DFT results

crystal & symmetry & system & functional & remark & surface energy γ [J m-2] \\
\hline
ScHfOs2 (310) & Fm-3m & - & DFT-r2SCAN & - & 2.82 \\
Sr2RuSi (0001) & R3m & - & r2SCAN+rVV10 & - & 0.47 \\
Ag2MoO4 & Fd-3m & (100) surface & DFT-r2SCAN & may be polar & 0.84 \\
BiZnO2Cl & P4mm & (102) surface & DFT-r2SCAN & may be polar & 0.66 \\
CuZn23O24 (100) & Cmmm & - & DFT-r2SCAN & - & 0.77 \\
Hf3In2N2 (0001) & R-3m & - & DFT-r2SCAN & - & 0.47 \\
TiWN2 (10-11) & R3m & - & DFT-r2SCAN & - & 2.10 \\
La2NiC (021) & Cmcm & spin-restricted & DFT (LDA) & - & 1.03 \\